Calculated properties

At the r²SCAN level, Ca2YGa6 in P6/mmm, hexagonal shows a calcium electric field gradient (Vzz) of 0.35 ×10²¹ V/m², a quadrupole asymmetry parameter for calcium of 0.00, a Ca NQCC (absolute value) of 0.341 MHz, a frequency of the uppermost Ca NQR line of 0.073 MHz, an yttrium electric field gradient (Vzz) of 0.91 ×10²¹ V/m² and a quadrupole asymmetry parameter for yttrium of 0.00. At the r²SCAN level, HfZrBi in P4/nmm, tetragonal shows a ΔHf of -0.28 eV/atom.